First-principles data

Zn3CdSSe2Te [P1], -0.8% uniaxial strain along [001]
functional: r2SCAN
min. optical phonon freq. at Γ (imag. as negative): 59.45 cm-1
⟨ε_∞⟩: 6.617
direction-averaged n(0): 2.572